DFT results

Ca2Ir2InSn3(010) (space group Cm), 8.7 Å thin film by DFT-r2SCAN => density of states within about 0.2 eV of the Fermi level 0.517 states/eV per atom
MgNi2Al(110) (space group Fm-3m), 6.2 Å thin film by mBEEF => work function 4.50 eV
LaGa4Al (space group Cmcm) by DFT-r2SCAN => calculated band gap 0.00 eV
YWN3(010) (space group C2/m), 7.1 Å thin film by DFT-HSE06 => calculated smallest direct gap 1.924 eV
Y6BiP2Te3 (space group P-1), Gd at the Y position (Gd_Y) (next to 1 Bi, 2 P and 3 Te), 1-in-18 replacement by MACE-MPA-0 (machine-learned potential) => substitution energy -0.07 eV
Na4MgZnCl4Br4 (space group Immm) by DFT-r2SCAN (remark: doubtful) => hole mass (harmonic mean over directions) 1.312 m_e
ZnFePO5 (space group P-1), Sb substituting for P, 1 in 4 by HISS (remark: doubtful) => calculated widest gap near the Fermi level 4.508 eV
V4Fe5Ga(110) (space group P4/mmm), 8.0 Å thin film by DFT-PBEsol => surface energy 2.47 J/m²
AgAlSe2O8 (space group C2/m) by DFT-PBEsol => shear modulus (Hill average) 24.62 GPa, Young's modulus (Hill average) 62.49 GPa, Poisson's ratio (Hill average) 0.269, longitudinal speed of sound in a polycrystal 4.196 km/s, transverse speed of sound in a polycrystal 2.358 km/s, elastic Debye temperature 330.9 K
TiNi2Si3(101) (space group I4/mmm), 3.7 Å thin film by DFT-PBEsol => density of states within about 0.2 eV of the Fermi level 0.558 states/eV per atom
Hf2Ti2BiSb(100) (space group I4mm), 5.9 Å thin film by r²SCAN+SOC (remark: doubtful: it includes the strain energy of another functional's geometry) => surface energy 1.60 J/m²
YNi4Sb2 (space group P42/mnm) by DFT-PBEsol => lowest optical phonon at the zone centre (negative if imaginary) 63.76 cm⁻¹
GeSiO4 (space group Pc), neutral O-site vacancy (V_O) (site 4 of 4), 24-atom cell, μi = μi(pure element) by DFT-r2SCAN => formation energy 3.23 eV
Ca3IrIn3Ge2 (space group P31m), As substituting for Ge, 1 in 6 by PET-MAD-S 1.6 (machine-learned potential) => substitution energy -1.13 eV
CsScCdCl6 (space group P312), (11-20) surface, 10.0 Å film by MS-PBEl => ionization potential 7.44 eV
Zr6FeSn2 (space group P-62m) by r²SCAN+rVV10 => density of states within about 0.4 eV of the Fermi level 0.958 states/eV per atom